hydroxylated α-cristobalite SiO2(101) (4.9 OH/nm², single silanols), etch step (*NH)SiF2(CH3) + HF(g) + NH3(g) → *NH2 + NH3(g) + SiF3(CH3)(g) (HF breaking the last Si-N back bond, with NH3 as the proton's relay), 1.63 nm² surface cell by HSE06-D3(BJ)//r²SCAN+rVV10 -> computed pre-reaction bandgap of the thin slab with surface states 6.91 eV, position of the slab's highest filled level prior to reaction, with the vacuum level set to zero -8.01 eV, lowest unoccupied level of the slab relative to the vacuum level before reaction -1.10 eV, computed thin-slab band gap including surface states after the reaction step and removal of any gaseous product 6.15 eV, slab HOMO energy vs. vacuum after reaction, with any gas-phase product removed -7.45 eV, slab LUMO energy vs. vacuum after reaction, with any gas-phase product removed -1.29 eV